With GGA-PBEsol, we obtain for the (110) surface of NiCuSi in F-43m (9.5 Å film) a surface energy of 1.62 J/m².
Calculations on F substituting for O in a sheet of SnO (25% F) with GGA-PBEsol yield a work function of 3.07 eV.
With GGA-PBEsol, we obtain for the neutral Ge self-interstitial in C1 Ge5 Si5 Sn1 in Pm (supercell of 24 atoms) a density of states within about 0.4 eV of the Fermi level of 0.131 states/eV per atom.
With r²SCAN, we obtain for the gamma-triphosphorus pentanitride(100) surface (film 3.9 angstroms in thickness) an ionization energy of 5.12 eV.